First-principles data

- reaction [VO(OH)₃] + C₂H₄O₂ ⇌ [VO(C₂H₃O₂)(OH)₂(H₂O)] in aqueous solution, ligand, in any protonation state: acetate: DLPNO-CCSD(T)/CBS//B3LYP-D4 plus ωB97M-V/SMD solvation with no outer waters (remark: not checked against measurements, and ωB97M-V/SMD's mean absolute error on binding constants is 8.1 log units; a large T1 diagnostic) log10 of the equilibrium constant at 25 °C -1.3
- gas-phase dissociation In(acac)⁺ → In⁺ + acac, acac: acetylacetonato: ωB97M-V//ωB97X-D3(BJ) (remark: not checked against measurements) dissociation energy at 0 K 1.79 eV
- CaF₂ (space group Fm-3m, cubic), point defect V_F, in its lowest form at each charge: HSE06 (remark: not checked against measurements) relaxation volume (charge +1, Fermi level at the valence band top) 0.5 Å³, relaxation volume (charge +1, Fermi level at the conduction band bottom) 12.7 Å³, slope of the formation energy with tensile biaxial strain in the (001) plane (charge +1, Fermi level at the valence band top) -4 meV/%, slope of the formation energy with tensile strain under uniaxial stress along [110] (charge +1, Fermi level at the valence band top) -1 meV/%
- Si(111) with an overlayer of SiO₂, O atom (bonded to 2 Si at 1.63 to 1.66 Å with an angle of 140°; 3.9 Å from the defect's centre; 0.8 Å into the amorphous SiO2 from the interface) at a Si dangling bond (backed by three Si, a centre of the Pb family) (charge 0; spin moment 1 μB; 0.9 Å into the Si from the interface) in a stack: PBEsol ΔSCF on HSE06 geometries (remark: atoms' shifts narrowly missed their lab check; one small model of the interface; the mean of any spin-split line) core-level O 1s binding-energy shift (relative to the mean line inside the amorphous SiO2 without the defect) -1.07 eV
- O_i in a-In-Ga-Zn-O (In:Ga:Zn = 1:2:1), at a site where it rests at charge 0 as a peroxide ion, with O bonded to Ga at 1.89 Å, Zn at 2.09 Å, and O bonded to Zn at 2.03 Å, In at 2.16 Å: DD-PBE0 (remark: a learned potential made the glass; not checked against measurements, and a related check on crystals missed; a single hole may be bound too weakly; one site in one model; a lower form of another sort isn't counted) effective correlation energy U -1.72 eV
- free-standing β-Ga₂O₃ (-201) slab (C2/m phase) with 6 cation layers, indexed on a 12.2 × 3.0 × 5.8 Å cell, 2×1 cell, with 2 × (O replaced by NH) on each face per 45 Å² cell: r²SCAN+rVV10 (remark: not checked against measurements) mean bond length in cation layer 1 (counted from the surface, mean of both faces) 1.927 Å, mean bond length in cation layer 2 (counted from the surface, mean of both faces) 1.930 Å, mean bond length in cation layer 3 (counted from the surface, mean of both faces) 1.930 Å
- hydrogen interstitial (H_i) in amorphous In-Zn oxide with In:Zn = 5:1, mean over sites: HISS (remark: a learned potential made the glass; not checked against measurements) transition level below conduction band (+1/-1, counting only the hydride at -1) -1.04 eV
- interstitial F segregated to the NiAl(110)/α-quartz SiO₂(0001) interface with O termination of the SiO₂, one solute atom per 1.74 nm², matched at 15:8 surface cells, rotated by 30°, SiO2 strained by 2.9% and 0.8%: r2SCAN (remark: not checked against measurements; an idealized interface, with no sites tried inside the SiO2; the partner has distorted; the fracture surfaces are metastable; the conductor would break within itself first; the bare oxygen-rich face may have a lower form) free-surface segregation energy from an interstitial site in bulk NiAl (negative if bound) (solute on the NiAl fracture surface) -5.46 eV